First-principles data

- Ga2 Sn1 Te3 (space group R3m, rhombohedral): r2SCAN+rVV10 magnetization M 0.00 Bohr magnetons per atom
- Cl6 Cu2 Hg3 S2 (space group P-1, triclinic): r2SCAN+rVV10 magnetization M 0.00 Bohr magnetons per atom